crystal	symmetry	measured	method	ion-clamped dielectric constant	ε_ion	real part of the refractive index	optical anisotropy Δn	below-gap reflectance	αe [Å³ per formula unit]
SmOF	Pnma	SmOF (phase not stated): refractive index = 1.82 (at 589 nm)	r²SCAN	3.56	12.1	1.89	0.007	0.095	4.36